{"formula": "tetragonal CaLuSeS", "sg": "P4mm", "xc": "r2SCAN", "density of states within about 0.2 eV of the Fermi energy [states/eV per atom]": 0.268, "Hill shear modulus [GPa]": 49.87, "Hill-averaged Young's modulus [GPa]": 123.1, "elastic stiffness c11 [GPa]": 136.6, "elastic stiffness c12 [GPa]": 74.12, "elastic stiffness c13 [GPa]": 21.18}
{"formula": "orthorhombic W₂Si₃Ge", "sg": "Amm2", "case": "[100] axis strained uniaxially by -1.2%", "xc": "PBEsol", "density of states within about 0.2 eV of the Fermi energy [states/eV per atom]": 0.120, "ΔE vs. the undeformed cell [meV atom⁻¹]": 2.935, "uniaxial stress (tension positive) [GPa]": -5.631}
{"formula": "Zr2AgAuCd4", "sg": "Amm2", "xc": "r2SCAN", "density of states within about 0.2 eV of the Fermi energy [states/eV per atom]": 0.506}
{"formula": "YFeGa5", "sg": "P4/mmm", "xc": "HSE03", "density of states within about 0.2 eV of the Fermi energy [states/eV per atom]": 0.327}